aqueous reaction HF + Si(OH)3(OSi(OH)2(OSi(OH)3)) → Si(OH)4 + Si(OH)3(OSiF(OH)2), 1 mol dm⁻³ in pure water, undissociated forms, no explicit solvent by PBE0-D3(BJ)/SMD//B3LYP-D4 (remark: checked against only a few measurements; the continuum hydrates HF too weakly) -> Δ$_r$G(25 °C) -25.5 kJ/mol
reaction Ru(PhEt)(chd)* → Ru(cyclo[C(CHCH3)CHCHCHCHCH])(chd)* + H* on Ru(0001) precovered with 3.8 NH per nm², 1.59 nm² cell, PhEt: ethylbenzene, chd: 1,3-cyclohexadiene by harmonic transition-state theory on rev-vdW-DF2 (remark: this method missed its lab check on clean surfaces' barriers; any barrier to entering the layer is left out; may be too fast, as any rise to the separated fragments isn't counted) -> log10 of the unblocked reaction probability per gas-surface encounter at 300 °C (no blocking by the layer) 0.0
amorphous InGaZnO$_4$, O atom (neighbours Ga at 1.82 Å (which has 4 O), Ga at 1.84 Å (4 O), Zn at 2.05 Å (6 O); 2.88 Å from the defect) at an O vacancy (charge 0; the missing O was bonded to 2 Ga and 1 Zn; nearest metals Ga at 1.1 Å, Zn at 2.1 Å, Ga at 2.8 Å, Ga at 3.0 Å and Ga at 3.2 Å) by HSE06 on r2SCAN geometries (remark: such values missed their lab check; a learned potential made the glass; the sign means little, as η is near 1) -> ¹⁷O C_Q 5.71 MHz, quadrupole asymmetry parameter η 0.94
orthorhombic iridium monosilicide (Pnma), $\mathrm{Si_{Ir}}$ by r2SCAN + defect scattering theory (remark: not checked against measurements; the crystal distorts easily, so it may depend on the cell; only the initial slope, as a whole at.% may add far less; may not be converged with the cell's size; may depend on the cell's size) -> direction-averaged residual resistivity per atomic percent in the dilute limit 161 μΩ cm per at.%, dρ_0,a/dc (c → 0) 315 μΩ cm per at.%, dilute-limit defect resistivity per at.% for current along b 44.3 μΩ cm per at.%, dilute-limit defect resistivity per at.% for current along c 124 μΩ cm per at.%